{"formula": "CdAs2O6", "sg": "P-31m", "xc": "r²SCAN with independent particles and HSE06's gap, where absorption reaches 1 per μm", "remark": "by direct transitions alone, 0.50 eV above the indirect gap", "photon energy at α = 1 × 10⁴ cm⁻¹ [eV]": 4.70}
{"formula": "orthorhombic As1 B1 Mg1 O4", "sg": "Pnma", "xc": "DFT-HSE06", "calculated Eg [eV]": 5.23}
{"formula": "hexagonal As1 I1 Li3", "sg": "P63/mmc", "xc": "r²SCAN+rVV10, from the optical spectrum", "free-carrier plasma energy [eV]": 2.78}
{"formula": "cubic Mo1 Tc2 Ti1", "sg": "Fm-3m", "xc": "DFT-PBEsol", "electron-phonon-coupling-weighted log-average phonon energy [meV]": 24.6, "λ⟨ω²⟩ [meV²]": 151}
{"formula": "orthorhombic B1 C1 V2", "sg": "Cmcm", "xc": "DFT (LDA)", "attenuation length at a wavelength of 30.4 nm from time-dependent DFT [nm]": 15.8, "attenuation length at a wavelength of 58.4 nm from time-dependent DFT [nm]": 6.7, "R(30.4 nm) from TDDFT [%]": 0.61, "R(58.4 nm) from TDDFT [%]": 27.6}
{"formula": "hexagonal Al1 B4 Li1", "sg": "P6/mmm", "xc": "anisotropic Eliashberg theory in r²SCAN", "r2SCAN superconducting critical temperature from the anisotropic Eliashberg equations [K]": 23.8}
{"formula": "monoclinic Ba1 I1 N1", "sg": "C2/m", "xc": "r²SCAN+rVV10", "net magnetic moment μ [Bohr magnetons per atom]": 0.06}
{"formula": "hexagonal Bi1 Li1 Sr1", "sg": "P63/mmc", "xc": "r²SCAN+rVV10, averaged at 300 K", "average effective mass of holes [m0]": 0.24}